orthorhombic Ag2BiO3 (silver bismuth oxide) in Pnn2 by r²SCAN's bands fitted to HSE06's (with spin-orbit coupling) → HSE06+SOC band gap of the bands used 1.70 eV
sillenite Bi12SiO20 by r²SCAN+rVV10 → magnetization M 0.00 μB/atom
monoclinic Fe8Co2Si (iron cobalt silicide) in C2/m, (111) slab by r2SCAN → E_surf 2.67 J/m²
tetragonal Cu2InAlS4 (copper indium aluminum sulfide) in I-4 by perturbation theory (r²SCAN) → clamped-ion permittivity ε_∞ used for AMSET transport calculations 6.9
cubic Mn6Ni16As7 (manganese nickel arsenide) in Fm-3m by r²SCAN+DMFT at 600 K with a fixed double counting → relative resistivity variation (assumed scattering rate 1/τ → 0.1/τ) 15 %, S²σ (paramagnetic, DMFT, T = 600 K) 2.8 μW/(cm K²), paramagnetic-state electron thermal conductivity at 600 K from dynamical mean-field theory 9.4 W/(m·K)
orthorhombic KInBr4 (potassium indium bromide) in Pnna by phonons at Γ and the response to a field (r²SCAN+rVV10) → ε_static as supplied to AMSET 5.5, effective polar phonon frequency in energy units 14 meV
rhombohedral intermetallic YSc2 in R-3m by r2SCAN → heat of formation 0.06 eV/atom
cubic Zr4Pd2O (zirconium palladium oxide) in Fd-3m, (211) slab by PBEsol → E_surf 1.93 J/m²
monoclinic MoMn3B4 (molybdenum manganese boride) in Pm by r2SCAN → maximum local moment m_max 2.60 Bohr magnetons, μ_0M_s 1.17 T, absolute value of the spin polarization at E_F 11 %, energy by which FM order is favored over the best competing order 79 meV per magnetic atom
BaSi6N8 in Imm2 by r²SCAN+rVV10 → crystallographic density D_x 3.88 g cm⁻³, formation energy ΔE_cp relative to the most competing phases -16 meV per atom, crystal binding energy relative to isolated atoms 6.01 eV/atom
trigonal SrGaGeH in P3m1 by r²SCAN+rVV10 → volume per atom 18.9 Å³/atom
Zn2Sn2SbP3 in C2, (110) surface by r²SCAN+rVV10 (remark: may be polar) → E_surf 0.84 J/m²
tetragonal Li3AuO3 (lithium gold oxide) in P4_2/mnm by r²SCAN+rVV10 → bulk modulus B 85 GPa
rhombohedral BaCoF6 (barium cobalt fluoride) in R-3m by r²SCAN+U → maximum local moment m_max 0.90 Bohr magnetons, μ_0M_s 0.00 T, energy by which FM order is favored over the best competing order -1 meV per magnetic atom
Zr2CuGe4 in Cmcm, (010) surface by r²SCAN+rVV10 → E_surf 1.58 J/m²
cubic intermetallic Sm3Au3Bi4 in I-43d, (411) slab by r2SCAN (remark: may be polar) → E_surf 0.87 J/m²